| Crystal | Case | Method | Remark | ¹¹⁵In NMR quadrupolar coupling parameter C_Q [MHz] | EFG asymmetry parameter η |
|---|---|---|---|---|---|
| low-density amorphous structure of InGaZnO₄ at 4.75 grams per cubic centimetre | In atom (with a share of the trapped electrons; neighbours O at 2.11, 2.11 and 2.17 Å; nearest metal Ga at 2.68 Å; 1.59 Å from the defect) at an O vacancy (charge 0; the missing O was bonded to 1 In and 2 Ga; nearest metals In at 1.6 Å, Ga at 1.6 Å, Ga at 2.5 Å, Ga at 3.3 Å and Ga at 3.6 Å) | DFT (r2SCAN) | such values missed their lab check, which had only other elements; a learned potential made the glass; includes a lasting rearrangement of the glass | -259 | 0.51 |